crystal & space group & system & functional & result \\
\hline
LaAl₁₁ & I4₁/amd, #141 & (111) face & r2SCAN & surface energy γ 0.9 J m-2 \\
Zr4GaC2 & P63/mmc & - & r2SCAN+rVV10 & mass per unit volume 6.39 g/cm^3; formation energy with respect to competing phases 83 meV atom⁻¹; atomisation energy per atom 6.85 eV/atom; N(E_F) 0.32 per eV per atom \\